First-principles data

PBEsol + Kubo-Greenwood run on PdSi (Pnma), randomly placed Pd vacancies, 6.2 per 100 lattice sites, or 12% of the Pd sites, atoms at rest, averaged over directions (remark: not checked against measurements; a cell changed shape, which a film might not allow) finished: ρ0 = 83.8 μΩ-cm, residual resistivity per unit defect concentration = 13 μΩ cm per % of sites